Computed values

At the PBEsol on HSE06 geometries level, interstitial H (charge +1; at the interface; nearest its centre are H at 0.0 Å, Si at 1.6 Å and Ge at 1.7 Å) in a stack of coherent Si₀.₅Ge₀.₅/Si(001) heterostructure with Si₀.₅Ge₀.₅ strained to the substrate (remark: atoms' shifts narrowly missed their lab check; one small model of the interface) shows a defect-induced initial-state Ge 2p core-level shift for one atom 3.9 Å from the defect center of 0.25 eV, a defect-induced initial-state Ge 2p core-level shift for one atom 4.1 Å from the defect center of 0.24 eV and a defect-induced initial-state Si 2p core-level shift for one atom 4.1 Å from the defect center of 0.25 eV.
At the PBEsol on HSE06 geometries level, interstitial H (charge -1; 1.9 Å into the Si from the interface; nearest its centre are H at 0.0 Å, Si at 1.7 Å and Si at 2.4 Å) in a stack of pseudomorphic Ge on Si(001) (remark: atoms' shifts narrowly missed their lab check; one small model of the interface) shows a defect-induced initial-state Ge 2p core-level shift for one atom 4.2 Å from the defect center of -0.51 eV, a defect-induced initial-state Si 2p binding-energy shift averaged over 4 atoms 4.4 Å from the defect center of -0.19 eV and a defect-induced initial-state Ge 2p core-level shift for one atom 4.5 Å from the defect center of -0.19 eV.